Simulation summary

HSE gives YSc4In3N8 (P2/m) a computed largest gap near E_F of 2.144 eV and a computed E_LUMO − E_HOMO of 2.144 eV.

GGA-PBEsol gives a neutral chlorine monovacancy in a sheet of AsClSe (36-atom supercell) a computed largest gap near E_F of 0.985 eV and a computed E_LUMO − E_HOMO of 0.039 eV.

HSE gives a neutral selenium monovacancy (site 1 of 3) in CdSe (R3m) (24-atom supercell) a computed largest gap near E_F of 1.923 eV and a computed E_LUMO − E_HOMO of 1.923 eV. Experimentally, undoped CdSe (wurtzite, P63mc) has a band gap of 1.75 eV (298 K).

HSE gives As₂GaIn₆P₅ (Cm) a computed largest gap near E_F of 0.729 eV and a computed E_LUMO − E_HOMO of 0.729 eV.

HSE predicts that a silver-on-gold substitution in AuCsSeTe₂ (C2/c) (1 out of 6) has a computed largest gap near E_F of 1.427 eV and a computed E_LUMO − E_HOMO of 1.427 eV.

r2SCAN+rVV10 gives Al₄MgO₈Zn (R3m) a computed largest gap near E_F of 4.080 eV and a computed E_LUMO − E_HOMO of 4.080 eV.

GGA-PBEsol predicts that a neutral boron monovacancy in a sheet of BSe (36-atom supercell) has a computed largest gap near E_F of 1.635 eV and a computed E_LUMO − E_HOMO of 0.000 eV.

HSE predicts that ZnSiO3 (Pnc2) has a computed largest gap near E_F of 4.755 eV and a computed E_LUMO − E_HOMO of 4.755 eV.